First-principles data

Q: What does r2SCAN meta-GGA give for MnSiN2 (space group Pna21)?
A: The electron effective mass is 2.78 m_0.

Q: What does PBEsol+D3 give for CdZn2Te3 (space group P3m1) (+1% uniaxial strain along [1-100])?
A: The electron effective mass is 0.06 m_0.

Q: What does DFT (PBEsol) give for KLiBrI (space group R3m) (at 1.5 GPa)?
A: The electron effective mass is 0.35 m_0.

Task: estimate the DFT-LDA result for ordered Mg0.5Zn0.5Se0.25Te0.75 (space group Pm, #6).
Answer: electron effective mass 0.10 m_0

Q: What does PBE+D3 give for ordered CsAuBr2.5I0.5 (space group Fmm2, #42) (remark: doubtful: the gap is so narrow that the bands may be inverted)?
A: The electron effective mass is 0.15 m_0.

Task: estimate the GFN1-xTB (tight binding) result for AlB3N4 (space group Imm2, #44) (remark: doubtful: it relaxed to a cell whose proportions differ from the given one's by over 8%).
Answer: electron effective mass 1.22 m_0

Task: estimate the DFT (PBE) result for ordered Mg0.25Hg0.25Zn0.5S (space group P3m1, #156).
Answer: electron effective mass 0.15 m_0

Q: What does DFT (PBE) give for MgMnSe2 (space group P-3m1, #164) (remark: not the ground state)?
A: The electron effective mass is 0.74 m_0.

Q: What does DFT (PBEsol) give for ordered ScIn0.5Ga0.5O3 (space group P-3m1, #164) (+3% strain along [11-20], no Poisson relaxation)?
A: The electron effective mass is 0.26 m_0.

Task: estimate the rVV10+U result for ordered PbZr0.5Ti0.5O3 (space group Pmm2, #25).
Answer: electron effective mass 0.32 m_0

Task: estimate the vdW-DF-cx result for Zn6SeTe5 (space group P3m1, #156) (uniaxial [1-100] strain of +1%).
Answer: electron effective mass 0.12 m_0

Task: estimate the DFT (PBEsol) result for KSbF6 (space group P42/mcm) (at 2.5 GPa).
Answer: electron effective mass 0.91 m_0

Task: estimate the PBE+D3(BJ) result for ZnCl2 (space group R-3m, #166).
Answer: electron effective mass 0.37 m_0

Task: estimate the r2SCAN meta-GGA result for SnWO5 (space group I4mm).
Answer: electron effective mass 1.38 m_0

Q: What does rev-vdW-DF2 give for MgGe2O3 (space group P4mm, #99)?
A: The electron effective mass is 0.52 m_0.

Q: What does DFT-LDA give for ordered K0.5Li0.5O (space group P6_3/mmc, #194)?
A: The electron effective mass is 0.87 m_0.

Task: estimate the DFT (PBE) result for ordered Si0.5Ge2.5N4 (space group Pm, #6) (biaxial ε_∥ = +1%, (001) plane).
Answer: electron effective mass 0.26 m_0

Q: What does DFT (PBE) give for PbFe2ZrO6 (space group R3, #146) (remark: doubtful)?
A: The electron effective mass is 7.78 m_0.

Q: What does r2SCAN+D3(BJ) give for InB4N3As2 (space group Cm, #8)?
A: The electron effective mass is 0.47 m_0.

Task: estimate the DFT (PBE) result for monoclinic ZrO2 (space group P21/c).
Answer: electron effective mass 1.68 m_0

Task: estimate the r2SCAN meta-GGA result for InGaAl2O6 (space group R3).
Answer: electron effective mass 0.32 m_0

Task: estimate the optB88-vdW result for CsKHCl (space group P4mm, #99).
Answer: electron effective mass 0.84 m_0

Task: estimate the DFT (PBE) result for PbBi2ZrO6 (space group R32, #155).
Answer: electron effective mass 2.82 m_0

Task: estimate the optB88-vdW result for a 2D sheet of ZrSSe (biaxial strain ε_∥ = +3%).
Answer: electron effective mass 0.56 m_0

Task: estimate the LDA+SOC result for Ga2PAs (space group Pmn21) (-1% biaxial strain in the (001) plane).
Answer: electron effective mass 0.06 m_0

Task: estimate the DFT (PBEsol) result for CaLa3As3S (space group P-6m2).
Answer: electron effective mass 0.60 m_0

Task: estimate the DFT (PBEsol) result for ordered Zr0.25Ti0.75O2 (space group Immm, #71) (under biaxial strain of +2% in the (001) plane, other dimensions fixed).
Answer: electron effective mass 1.01 m_0

Q: What does DFT (PBEsol) give for ordered Hf0.25Zr0.5Ti0.25O2 (space group P-42m, #111) (biaxial ε_∥ = +0.75%, (001) plane) (remark: doubtful)?
A: The electron effective mass is 1.93 m_0.

Q: What does r2SCAN meta-GGA give for CaCO3 (space group Pnma)?
A: The electron effective mass is 1.32 m_0.

Q: What does DFT (PBEsol) give for a 2D sheet of ordered Ge0.5Sn0.5SSe (remark: doubtful)?
A: The electron effective mass is 0.34 m_0.

Task: estimate the DFT (PBE) result for PbCdS2 (space group R3m, #160) (at 2 gigapascals).
Answer: electron effective mass 0.70 m_0

Q: What does DFT (PBE) give for MgInAlO4 (space group Imma, #74)?
A: The electron effective mass is 0.30 m_0.